Computed values

crystal & case & theory & remark & isotropic 29Si hyperfine splitting constant of the atom bearing the most spin density, in the +1 charge state [MHz] \\
\hline
Si vacancy near the interface in a HfO$_{2}$/SiO$_{2}$/Si(110) stack & 6.5 Å into the Si from interface 4, the lower (110) face of Si against SiO2, at a site bonded to 4 Si & HSE06 & one site in one model; this method missed its lab check & -250.5 \\